First-principles data

crystal; symmetry; method; result
Ge₂VSe₄; R3̄m; r2SCAN+rVV10; "N_4s(EF) of Ge in states/(eV·Ge atom) 0.099; N_4p(EF) of Ge in states/(eV·Ge atom) 0.058; N_3d(EF) of V in states/(eV·V atom) 1.00; N_4p(EF) of Se in states/(eV·Se atom) 0.20"
PrRu3B2; P6/mmm; DFT (r2SCAN); "N_5d(EF) of Pr in states/(eV·Pr atom) 0.17; N_4d(EF) of Ru in states/(eV·Ru atom) 1.01; N_2p(EF) of B in states/(eV·B atom) 0.15"
La2IrAgAl; P21/m; DFT (r2SCAN); "N_5d(EF) of La in states/(eV·La atom) 0.90; N_4f(EF) of La in states/(eV·La atom) 0.094; N_5d(EF) of Ir in states/(eV·Ir atom) 0.28; N_4d(EF) of Ag in states/(eV·Ag atom) 0.050; N_3p(EF) of Al in states/(eV·Al atom) 0.72"
CeNiP2; I-4m2; DFT (r2SCAN); "N_5d(EF) of Ce in states/(eV·Ce atom) 0.30; N_4f(EF) of Ce in states/(eV·Ce atom) 1.23; N_3d(EF) of Ni in states/(eV·Ni atom) 0.19; N_3p(EF) of P in states/(eV·P atom) 0.10"